Simulation summary

When the addition channel of the gas-phase WOCl₄ + HCl reaction leading to W(OH)Cl₅ is calculated with transition-state theory with Eckart tunneling on PW6B95-D3(BJ)//ωB97X-D3(BJ) (remark: not checked against measurements; may be far slower at low pressure), the log10 k_HPL at 100 °C (k in cm³/molecule/s) is -24.9, the log10 k_HPL at 200 °C (k in cm³/molecule/s) is -22.5, the log10 k_HPL at 300 °C (k in cm³/molecule/s) is -20.9 and the log10 k_HPL at 400 °C (k in cm³/molecule/s) is -19.7.

When the gas-phase silylation MoO2Cl2 + SiHCl3 → MoO2(SiCl3)Cl + HCl is calculated with transition-state theory with Eckart tunneling on CCSD(T)//ωB97X-D3(BJ) (remark: not checked against measurements; its basis overbinds saddles with such heavy atoms, so the barrier is probably too low), the log10 k_HPL at 100 °C (k in cm³/molecule/s) is -38.9, the log10 k_HPL at 200 °C (k in cm³/molecule/s) is -33.8, the log10 k_HPL at 300 °C (k in cm³/molecule/s) is -30.4 and the log10 k_HPL at 400 °C (k in cm³/molecule/s) is -27.9.